- trigonal Yb2O2S [P-3m1]: SG4 (remark: 4f levels left out) orientationally averaged effective hole mass (harmonic average) 0.880 m0
- triclinic Zn2SnGeAsSb3 [P1], at a pressure of 0.5 GPa: GGA-PBEsol DOS within ~0.2 eV of EF 0.029 states/eV per atom
- InGaBi2 [C2/m], +0.8% biaxial strain in the (001) plane: SOGGA calculated bandgap 0.00 eV
- Pb2ZnSnS4 [R-3m]: HSE calculated bandgap 0.37 eV
- rock-salt ZnO [Fm-3m], -1.5% uniaxial strain along [111]: HSE (remark: doubtful) orientationally averaged effective hole mass (harmonic average) 0.743 m0 [observed: unstrained ZnO (P63mc): hole mass = 0.59 m_e (overall value)]
- C4H8N2O2S [P-1]: rVV10 (remark: doubtful) orientationally averaged effective hole mass (harmonic average) 3.529 m0
- monoclinic BaSb3 [P21/c], ε_biax = -3.6% in the (001) plane: HSE a-axis length 6.863 Å, b 7.948 Å, unit-cell parameter c 10.72 Å, density 5.909 g cm⁻³, mean nearest-neighbor separation 2.985 Å, minimum first-shell coordination distance d_min of Ba 3.479 Å
- monoclinic Ba2Bi2O5 [P21/c], at a pressure of 4.5 GPa: HSE calculated direct band gap 2.912 eV